DFT results

AlY4Ga3 (P4/mmm) by r2SCAN meta-GGA → formation energy -0.6 eV/atom
Mg4Bi2O (I4/mmm) by r2SCAN meta-GGA → formation energy -1.0 eV/atom
HfZrV10 (C2/m) by HSE06 hybrid DFT (remark: doubtful: it includes the strain energy of another functional's geometry) → formation energy 0.2 eV/atom
tetragonal Ba2GaO4 (I4/mmm) by DFT (PBEsol) → formation energy -2.2 eV/atom
hexagonal HfZrCN (P-6m2) by revTPSS (remark: doubtful: it includes the strain energy of another functional's geometry) → formation energy -1.3 eV/atom
orthorhombic InSbS3 (Pnma) by DFT (PBEsol) → formation energy -0.5 eV/atom
tetragonal LiCuAl2Se4 (I-4) by DFT-LDA → formation energy -0.8 eV/atom
monoclinic Fe5Rh (C2/m) by r2SCAN meta-GGA → formation energy -0.1 eV/atom
cotunnite-type CaCl2 (Pnma) by WC → formation energy -2.7 eV/atom [experimental value: CaCl2 (Pnnm): formation enthalpy -795.8 kJ/mol]
Ba2ZrSnO6 (Fm-3m) by DFT-LDA → formation energy -3.1 eV/atom
monoclinic Al5InSbAs5 (Cm) by r2SCAN meta-GGA → formation energy -0.3 eV/atom
monoclinic PdPbS4 (C2/m) by r²SCAN+rVV10 → formation energy -0.3 eV/atom
HfV2C2 (Immm) by DFT (PBEsol) → formation energy -0.7 eV/atom
orthorhombic Zr6Ta3Ir2Rh (Cmmm) by DFT-LDA (remark: doubtful: it includes the strain energy of another functional's geometry) → formation energy -0.4 eV/atom
cubic MnIrTe (F-43m) by MACE-MPA-0 (machine-learned potential) → formation energy -0.1 eV/atom
Na2PbSe2 (P-3m1) by DFT (PBEsol) → formation energy -0.8 eV/atom
rhombohedral SrCa3S4 (R-3m) by LAK → formation energy -2.5 eV/atom
trigonal Li2BaSrP2 (P-3m1) by SevenNet-l3i5 (machine-learned potential) → formation energy -1.0 eV/atom
orthorhombic In3P2N (Imm2) by TM (remark: doubtful: it includes the strain energy of another functional's geometry) → formation energy 0.0 eV/atom
LaNiAl2 (Cmcm) by HSE06 hybrid DFT → formation energy -0.7 eV/atom
trigonal CaGaGeH (P3m1) by SevenNet-l3i5 (machine-learned potential) → formation energy -0.4 eV/atom
rhombohedral MgZn4Se5 (R3m) by SCAN+rVV10 (remark: doubtful: it includes the strain energy of another functional's geometry) → formation energy -0.9 eV/atom
orthorhombic V2Ni2PtPd (Pmm2) by HSE06 hybrid DFT → formation energy -0.3 eV/atom
rhombohedral Hg2Zn3S5 (R3m) by HSE06 hybrid DFT → formation energy -0.7 eV/atom